Calculated properties

crystal; symmetry; system; lab value; functional; remark; formation enthalpy [eV/atom]
AlTaSe4; I41md; -; -; DFT (PBEsol); -; -0.58
6H-SiC; P63mc; initial space group P63mc; formation enthalpy -65.2 kJ/mol (6H, 298 K); SCAN; doubtful: it includes the strain energy of another functional's geometry; -0.34
Na2BaNBr; P4/mmm; -; -; DFT (PBEsol); -; -0.70
AuCu4; R-3m; -; -; PET-OMAD-S (machine-learned potential); -; 0.06